First-principles data

Q: What does transition-state theory on optB88-vdW//r2SCAN+rVV10 give for the reaction O-H* + MoF6 → O-MoF5* + HF at a full inhibitor layer of butylphosphonic acid (bound by BuPO3H2 + OH* → PC4H10O3* + H2O; 3.4 per nm²), less one molecule per cell, on amorphous SiO2 surface with an OH density of 4.1 nm⁻² (1.45 nm² slab cell, gas phase at 10 Pa) (remark: not checked against measurements; an unconfirmed saddle; one patch of a glass that a learned potential made; the slab has a lower form; with estimated vibrations)?
A: The log10 of the rate constant of the reaction from the adsorbed state in s⁻¹ (400 °C) is 2.9.

Q: What does transition-state theory on rev-vdW-DF2//r2SCAN+rVV10 give for the reaction N-[C4H8O]* + HfCp2Me2 → N-Hf(C5H5)2Me* + [C4H8O]Me* (HfCp2Me2 = bis(cyclopentadienyl)dimethylhafnium) at a full inhibitor layer of butanal (bound by butanal → C4H8O*; 0.9 per nm²) on amorphous Si3N4 with 4.3 NH2 and 4.3 NH per nm² (1.16 nm² cell, gas at 10 Pa) (remark: not checked against measurements; a structure isn't fully relaxed; from a constrained structure, not a true saddle; its edge-sharing tetrahedra may be unusually reactive; one patch of a glass that a learned potential made; the slab has a lower form; with estimated vibrations)?
A: The log10 of the rate constant of the reaction from the adsorbed state in s⁻¹ (250 °C) is -31.6.